Na2Cu3Ge4O12 [P-1], Si substituting for Ge (5-fold site), 1 in 8 by r2SCAN (remark: not the ground state; doubtful) => net magnetic moment of the simulation cell (spin only) 6 μB
Al3GaN2P2(11-20) slab [P3m1], 3.5 Å thick film by HISS (remark: doubtful: it includes the strain energy of another functional's geometry) => surface energy 0.41 J m-2